Computed values

r2SCAN run on Cs2LiScF6 (space group Fm-3m) finished: net spin moment = 0.0 μB per atom
r2SCAN run on BaAg2TiSe4 (space group Ama2) finished: net spin moment = 0.0 μB per atom
PBE run on BaHgTe (space group P4/nmm) finished: net spin moment = 0.0 μB per atom
r2SCAN+U+rVV10 run on LiV2O5 (space group Cmc21) (remark: the magnetic order is undecided) finished: net spin moment = 0.1 μB per atom
r2SCAN run on Li2CuNiO4 (space group I-4m2) finished: net spin moment = 0.0 μB per atom
PBE run on Ca2CO2F4 (space group Cmc21) finished: net spin moment = 0.0 μB per atom
HSE06 run on TiB4O8 (space group I-42m) finished: net spin moment = 0.0 μB per atom
r2SCANh run on LiBiO2 (space group Ibam) finished: net spin moment = 0.0 μB per atom
r2SCAN+U run on SrFeO4 (space group Pnma) finished: net spin moment = 0.0 μB per atom
r2SCAN+rVV10 run on Rb2CrBr4 (space group Cmce) (remark: the magnetic order is undecided) finished: net spin moment = 0.6 μB per atom
r2SCAN run on TaW2 (space group P-3m1) finished: net spin moment = 0.0 μB per atom
r2SCAN run on inverse spinel CuFe2O4 (space group Imma) finished: net spin moment = 1.6 μB per atom [lab value: CuFe2O4 (inverse spinel, Fd-3m): saturation moment per atom 0.186 μB]
r2SCAN+rVV10 run on CoMnO3(OH) (space group Pm) finished: net spin moment = 0.0 μB per atom
r2SCAN run on Sr2LuSbO6 (space group I4/m) finished: net spin moment = 0.0 μB per atom
r2SCAN+rVV10 run on HfCl3 (space group Pmmn) finished: net spin moment = 0.0 μB per atom
r2SCANh run on Mg3ZnO4 (space group C2/m) finished: net spin moment = 0.0 μB per atom
r2SCAN+rVV10 run on Cs4AgCl3 (space group Pm-3m) finished: net spin moment = 0.0 μB per atom
HSE06 run on RbInMo2O8 (space group P-3m1) finished: net spin moment = 0.0 μB per atom
r2SCAN+rVV10 run on ScInTe2 (space group P-3m1) finished: net spin moment = 0.0 μB per atom
r2SCAN+U run on NiFe4O8 (space group C2/m) finished: net spin moment = 0.0 μB per atom
r2SCAN+U+rVV10 run on InVBr3 (space group R-3c) finished: net spin moment = 0.0 μB per atom
HSE06 run on NaLiLu2O4 (space group Cccm) finished: net spin moment = 0.0 μB per atom
HSE06 run on LiScS2 (space group I-42d) finished: net spin moment = 0.0 μB per atom
PBE run on Hf2Al4C5 (space group R-3m) finished: net spin moment = 0.0 μB per atom